We ran r²SCAN with semicore states on an O atom (bonded to 2 In and 2 Ga at 1.91 to 2.24 Å) in amorphous In-Ga oxide (In:Ga = 3:1) (defect-free, quenched sample 5) (remark: such values missed their lab check; a learned potential made the glass) and found that its NQCC C_Q for ¹⁷O is -3.18 MHz. We ran HSE06 on r²SCAN geometries on an O atom (bonded to 4 In; to 3 In without the defect; 3.58 Å from the defect) at interstitial H (charge +1; as a hydroxyl; nearest metals Zn at 2.5 Å, In at 2.7 Å, Zn at 2.7 Å, In at 2.8 Å and Ga at 3.1 Å) in amorphous In-Ga-Zn oxide (In:Ga:Zn = 2:3:1) (remark: such values missed their lab check; a learned potential made the glass; includes a lasting rearrangement of the glass) and found that its NQCC C_Q for ¹⁷O is 3.63 MHz. When an O atom (bonded to 3 In; 3.45 Å from the defect) at an O vacancy (charge +2; the missing O was bonded to 4 In; nearest metals In at 2.1 Å, In at 2.1 Å, In at 2.6 Å, In at 3.0 Å and In at 3.5 Å) in amorphous In2O3 is calculated with DFT (r2SCAN) (remark: such values missed their lab check; a learned potential made the glass), the NQCC C_Q for ¹⁷O is 5.33 MHz and the ηQ is 0.25. When an O atom (bonded to 2 In and 1 Ga; 3.75 Å from the defect) at an O vacancy (charge +2; the missing O was bonded to 2 In and 2 Ga; nearest metals In at 2.0 Å, Ga at 2.3 Å, Ga at 2.4 Å, In at 2.5 Å and In at 3.5 Å) in a-In-Ga-O (cation ratio In:Ga = 1:2) is calculated with HSE06 on r²SCAN geometries (remark: such values missed their lab check; a learned potential made the glass), the NQCC C_Q for ¹⁷O is 4.56 MHz. We ran LAK on r²SCAN geometries on an O atom (bonded to 3 In; 3.10 Å from the defect) at an O vacancy holding one H (charge -1; as H on metal; the missing O was bonded to 4 In; nearest metals In at 2.0 Å, In at 2.5 Å, In at 2.5 Å, Ga at 2.7 Å and In at 3.2 Å) in a-InGaZnO (In:Ga:Zn = 10:1:1) (remark: such values missed their lab check; a learned potential made the glass; it may ionize in a larger cell; metals trap two of the electrons, and in HSE06 such forms are almost never as stable as charge +1; includes a lasting rearrangement of the glass) and found that its NQCC C_Q for ¹⁷O is 3.32 MHz. When an O atom (bonded to 1 In, 1 Ga and 2 Zn; 3.85 Å from the defect) at two interstitial H from a split H2 (charge 0; as one H on metal and a hydroxyl; the metals nearest to either H are Zn at 1.7 Å, Zn at 1.8 Å, Zn at 2.2 Å, In at 2.6 Å and In at 2.8 Å) in a-InGaZnO (In:Ga:Zn = 2:1:3) is calculated with LAK on r²SCAN geometries (remark: such values missed their lab check; a learned potential made the glass), the NQCC C_Q for ¹⁷O is -3.02 MHz. When an O atom (bonded to 2 In and 1 Ga; 3.87 Å from the defect) at an O vacancy (charge 0; the missing O was bonded to 2 In and 1 Ga; nearest metals In at 1.9 Å, In at 2.1 Å, Ga at 2.2 Å, In at 3.6 Å and In at 3.6 Å) in a-In-Ga-O (cation ratio In:Ga = 2:1) is calculated with LAK on r²SCAN geometries (remark: such values missed their lab check; a learned potential made the glass; it may ionize in a larger cell), the NQCC C_Q for ¹⁷O is 3.39 MHz. When an O atom (bonded to 1 In, 1 Ga and 2 Zn; 3.11 Å from the defect) at an O vacancy (charge 0; the missing O was bonded to 3 In and 1 Zn; nearest metals In at 2.0 Å, Zn at 2.4 Å, In at 2.5 Å, In at 2.5 Å and In at 3.0 Å) in a-InGaZnO (In:Ga:Zn = 1:3:6) is calculated with LAK on r²SCAN geometries (remark: such values missed their lab check; a learned potential made the glass; it may ionize in a larger cell), the NQCC C_Q for ¹⁷O is -1.95 MHz. When an O atom (bonded to 2 In and 2 Zn at 1.94 to 2.12 Å) in a-In-Zn-O (cation ratio In:Zn = 5:1) (quenched structure 4, no defects) is calculated with LAK on r²SCAN geometries (remark: such values missed their lab check; a learned potential made the glass), the NQCC C_Q for ¹⁷O is 2.14 MHz. We ran HSE06 on r²SCAN geometries on an O atom (bonded to 1 Ga and 3 Zn; 3.16 Å from the defect) at an O vacancy with one H 2.8 Å away (charge -1; as H on metal; the missing O was bonded to 3 Ga; the metals nearest to the vacant site are Ga at 1.5 Å, Ga at 1.6 Å, Ga at 2.5 Å, Zn at 3.3 Å and Zn at 3.7 Å) in a-Ga-Zn-O (cation ratio Ga:Zn = 1:2) (remark: such values missed their lab check; a learned potential made the glass; metals trap two of the electrons, and in HSE06 such forms are almost never as stable as charge +1) and found that its NQCC C_Q for ¹⁷O is -1.78 MHz. We ran HSE06 on r²SCAN geometries on an O atom (bonded to 2 Ga and 1 Zn; 2.53 Å from the defect) at interstitial H (charge +1; as a hydroxyl; nearest metals Ga at 2.3 Å, Ga at 2.4 Å, Ga at 2.6 Å, Zn at 2.6 Å and Zn at 3.0 Å) in a-Ga-Zn-O (cation ratio Ga:Zn = 2:1) (remark: such values missed their lab check; a learned potential made the glass) and found that its NQCC C_Q for ¹⁷O is 4.42 MHz. When an O atom (bonded to 3 In and 1 Ga; 2.65 Å from the defect) at an O vacancy holding one H (charge -1; as H on metal; the missing O was bonded to 2 Ga; nearest metals Ga at 1.9 Å, Ga at 2.3 Å, Zn at 2.6 Å, Ga at 2.9 Å and Zn at 3.0 Å) in a-InGaZnO (In:Ga:Zn = 1:4:1) is calculated with HSE06 on r²SCAN geometries (remark: such values missed their lab check; a learned potential made the glass; metals trap two of the electrons, and in HSE06 such forms are almost never as stable as charge +1), the NQCC C_Q for ¹⁷O is 2.23 MHz. We ran LAK on r²SCAN geometries on an O atom (bonded to 2 In and 2 Ga; to 1 In and 2 Ga without the defect; 3.18 Å from the defect) at an O vacancy (charge 0; the missing O was bonded to 3 In and 1 Ga; nearest metals Ga at 1.6 Å, In at 2.1 Å, In at 2.6 Å, In at 2.6 Å and Ga at 3.6 Å) in amorphous In-Ga oxide (In:Ga = 1:1) (remark: such values missed their lab check; a learned potential made the glass) and found that its NQCC C_Q for ¹⁷O is -4.15 MHz. We ran LAK on r²SCAN geometries on an O atom (bonded to 1 In and 2 Ga at 1.82 to 2.11 Å) (the higher in coupling of 2 such) in a-In-Ga-O (cation ratio In:Ga = 1:5) (quenched structure 6, no defects) (remark: such values missed their lab check; a learned potential made the glass) and found that its NQCC C_Q for ¹⁷O is 4.75 MHz. We ran r²SCAN with semicore states on an O atom (bonded to 2 In and 2 Ga at 1.98 to 2.33 Å) in a-InGaZnO (In:Ga:Zn = 2:1:2) (quenched structure 6, no defects) (remark: such values missed their lab check; a learned potential made the glass) and found that its NQCC C_Q for ¹⁷O is 1.81 MHz. We ran LAK on r²SCAN geometries on an O atom (bonded to 2 Ga and 1 Zn; to 2 Ga and 2 Zn without the defect; 2.29 Å from the defect) at an O vacancy (charge +2; the missing O was bonded to 2 Ga and 2 Zn; nearest metals Ga at 2.2 Å, Zn at 2.4 Å, Zn at 2.5 Å, Ga at 2.6 Å and Ga at 3.2 Å) in a-Ga-Zn-O (cation ratio Ga:Zn = 1:1) (remark: such values missed their lab check; a learned potential made the glass) and found that its NQCC C_Q for ¹⁷O is 4.87 MHz. When an O atom (bonded to 1 In and 3 Zn; 3.33 Å from the defect) at an O vacancy holding one H (charge -1; as H on metal; the missing O was bonded to 1 In, 1 Ga and 1 Zn; nearest metals Ga at 1.8 Å, Zn at 2.5 Å, In at 2.6 Å, Zn at 3.0 Å and In at 3.5 Å) in a-InGaZnO (In:Ga:Zn = 4:2:3) is calculated with HSE06 on r²SCAN geometries (remark: such values missed their lab check; a learned potential made the glass; it may ionize in a larger cell; metals trap two of the electrons, and in HSE06 such forms are almost never as stable as charge +1), the NQCC C_Q for ¹⁷O is 0.96 MHz. We ran HSE06 on r²SCAN geometries on an O atom (bonded to 4 In; 3.71 Å from the defect) at interstitial H (charge +1; as a hydroxyl; nearest metals In at 2.7 Å, In at 2.8 Å, Zn at 2.8 Å, In at 2.9 Å and In at 3.1 Å) in amorphous In-Zn oxide (In:Zn = 2:1) (remark: such values missed their lab check; a learned potential made the glass; the sign means little, as η is near 1) and found that its NQCC C_Q for ¹⁷O is 1.85 MHz. When an O atom (neighbours Zn at 1.88 Å (which has 4 O), Zn at 1.95 Å (4 O), Zn at 1.99 Å (4 O), Zn at 2.02 Å (4 O); 2.68 Å from the defect) at an O vacancy with one H 2.3 Å away (charge -1; as H on metal; the missing O was bonded to 2 Ga and 1 Zn; the metals nearest to the vacant site are Ga at 1.6 Å, Ga at 1.8 Å, Zn at 2.5 Å, Zn at 2.9 Å and Zn at 3.3 Å) in a-Ga-Zn-O (cation ratio Ga:Zn = 1:5) is calculated with DFT (r2SCAN) (remark: such values missed their lab check; a learned potential made the glass; metals trap two of the electrons, and in HSE06 such forms are almost never as stable as charge +1), the NQCC C_Q for ¹⁷O is 2.34 MHz and the ηQ is 0.52. We ran DFT (r2SCAN) on an O atom (bonded to 3 Ga; 2.64 Å from the defect) at an O vacancy holding one H (charge +1; as H on metal; the missing O was bonded to 3 Ga; nearest metals Ga at 1.7 Å, Ga at 1.8 Å, Ga at 2.6 Å, Ga at 3.3 Å and Ga at 3.4 Å) in amorphous Ga-Zn oxide (Ga:Zn = 5:1) (remark: such values missed their lab check; a learned potential made the glass; includes a lasting rearrangement of the glass) and found that its NQCC C_Q for ¹⁷O is 2.95 MHz and its ηQ is 0.83. When an O atom (bonded to 2 In and 1 Ga at 1.89 to 2.15 Å) in a-InGaZnO (In:Ga:Zn = 3:2:1) (quenched structure 8, no defects) is calculated with LAK on r²SCAN geometries (remark: such values missed their lab check; a learned potential made the glass), the NQCC C_Q for ¹⁷O is 4.06 MHz. We ran DFT (r2SCAN) on an O atom (bonded to 1 In and 2 Zn; 3.42 Å from the defect) at an O vacancy holding two H (charge 0; as two H on metals; the missing O was bonded to 2 In and 2 Zn; nearest metals In at 2.1 Å, Zn at 2.2 Å, Zn at 2.4 Å, In at 2.8 Å and Zn at 3.0 Å) in a-In-Zn-O (cation ratio In:Zn = 1:2) (remark: such values missed their lab check; a learned potential made the glass; includes a lasting rearrangement of the glass) and found that its NQCC C_Q for ¹⁷O is 4.79 MHz and its ηQ is 0.17. We ran DFT (r2SCAN) on an O atom (bonded to 1 Ga and 3 Zn; 2.54 Å from the defect) at an O vacancy (charge 0; the missing O was bonded to 3 Ga; nearest metals Ga at 1.6 Å, Ga at 2.5 Å, Zn at 2.6 Å, Ga at 2.6 Å and Ga at 3.3 Å) in a-InGaZnO (In:Ga:Zn = 1:3:2) (remark: such values missed their lab check; a learned potential made the glass) and found that its NQCC C_Q for ¹⁷O is -3.87 MHz and its ηQ is 0.56. When an O atom (bonded to 3 Ga; 3.43 Å from the defect) at an O vacancy (charge +2; the missing O was bonded to 3 Ga; nearest metals Ga at 1.7 Å, Ga at 2.0 Å, Ga at 2.8 Å, Ga at 3.3 Å and Ga at 3.3 Å) in amorphous Ga2O3 is calculated with LAK on r²SCAN geometries (remark: such values missed their lab check; a learned potential made the glass; includes a lasting rearrangement of the glass), the NQCC C_Q for ¹⁷O is 5.35 MHz. When an O atom (bonded to 2 In, 1 Ga and 1 Zn; 3.94 Å from the defect) at an O vacancy holding one H (charge -1; as H on metal; the missing O was bonded to 1 Ga and 2 Zn; nearest metals Zn at 1.4 Å, Ga at 1.8 Å, Zn at 2.0 Å, Zn at 3.4 Å and In at 3.6 Å) in a-InGaZnO (In:Ga:Zn = 1:1:4) is calculated with DFT (r2SCAN) (remark: such values missed their lab check; a learned potential made the glass; it may ionize in a larger cell; metals trap two of the electrons, and in HSE06 such forms are almost never as stable as charge +1), the NQCC C_Q for ¹⁷O is 3.62 MHz and the ηQ is 0.66. We ran HSE06 on r²SCAN geometries on an O atom (bonded to 1 In, 2 Ga and 1 Zn; to 1 In, 1 Ga and 2 Zn without the defect; 2.65 Å from the defect) at an O vacancy holding one H (charge -1; as H on metal; the missing O was bonded to 2 In and 1 Zn; nearest metals In at 1.5 Å, In at 1.8 Å, Zn at 2.1 Å, Ga at 3.3 Å and Zn at 3.5 Å) in low-density non-crystalline InGaZnO4 (mass density 5.24 g/cm³) (remark: such values missed their lab check; a learned potential made the glass; it may ionize in a larger cell; metals trap two of the electrons, and in HSE06 such forms are almost never as stable as charge +1) and found that its NQCC C_Q for ¹⁷O is -2.79 MHz. We ran LAK on r²SCAN geometries on an O atom (bonded to 1 In and 3 Zn; 2.85 Å from the defect) at an O vacancy holding one H (charge -1; as H on metal; the missing O was bonded to 1 In and 3 Zn; nearest metals Zn at 1.9 Å, Zn at 2.1 Å, Zn at 2.1 Å, In at 2.2 Å and Zn at 3.1 Å) in a-In-Zn-O (cation ratio In:Zn = 1:3) (remark: such values missed their lab check; a learned potential made the glass; it may ionize in a larger cell; metals trap two of the electrons, and in HSE06 such forms are almost never as stable as charge +1) and found that its NQCC C_Q for ¹⁷O is 2.31 MHz. When an O atom (bonded to 1 Ga and 2 Zn; 1.81 Å from the defect) at interstitial H (charge +1; as a hydroxyl; nearest metals Zn at 2.4 Å, Ga at 2.5 Å, In at 2.7 Å, Zn at 2.8 Å and Zn at 2.9 Å) in amorphous In-Ga-Zn oxide (In:Ga:Zn = 1:2:1) is calculated with LAK on r²SCAN geometries (remark: such values missed their lab check; a learned potential made the glass; the sign means little, as η is near 1), the NQCC C_Q for ¹⁷O is 2.77 MHz. We ran HSE06 on r²SCAN geometries on an O atom (bonded to 2 In and 2 Zn; 3.64 Å from the defect) at interstitial H (charge -1; as a hydroxyl; nearest metals Zn at 2.3 Å, In at 2.5 Å, Zn at 2.5 Å, Zn at 2.7 Å and In at 3.0 Å) in a-In-Zn-O (cation ratio In:Zn = 1:1) (remark: such values missed their lab check; a learned potential made the glass; it may ionize in a larger cell; metals trap two of the electrons, and in HSE06 such forms are almost never as stable as charge +1; includes a lasting rearrangement of the glass) and found that its NQCC C_Q for ¹⁷O is -1.05 MHz. We ran LAK on r²SCAN geometries on an O atom (bonded to 1 In, 1 Ga and 1 Zn at 1.84 to 2.15 Å) in a-InGaZnO (In:Ga:Zn = 5:1:6) (quenched structure 5, no defects) (remark: such values missed their lab check; a learned potential made the glass) and found that its NQCC C_Q for ¹⁷O is 3.17 MHz. When an O atom (bonded to 2 In and 2 Zn; 3.96 Å from the defect) at an O vacancy (charge +2; the missing O was bonded to 1 Ga and 2 Zn; nearest metals Zn at 2.4 Å, Zn at 2.5 Å, Ga at 3.0 Å, Zn at 3.1 Å and Ga at 3.3 Å) in amorphous In-Ga-Zn oxide (In:Ga:Zn = 1:1:2) is calculated with DFT (r2SCAN) (remark: such values missed their lab check; a learned potential made the glass), the NQCC C_Q for ¹⁷O is -3.14 MHz and the ηQ is 0.50.